DFT results

We ran r2SCAN + Boltzmann transport on Al-terminated θ-CuAl2(001) roughened by a half-monolayer strip of its own atoms between two straight steps (step spacing ≈ 12.0 Å, surface cell area 144 Å²) (remark: this method missed its lab check on pure metals) and found that its 1 − p, with p the Fuchs specularity parameter (0 for specular reflection) is 0.689, its (ρ_film − ρ_0)·t/2 for a thick film with two identical surfaces, averaged over current directions is 13.70 μΩ cm nm, its surface-induced resistivity increment times thickness, Δρ_s·d, per surface (thick film, step-parallel transport along [010]) is 11.23 μΩ cm nm and its thick-film resistivity increase times thickness per surface for current along [100], perpendicular to the steps is 16.10 μΩ cm nm.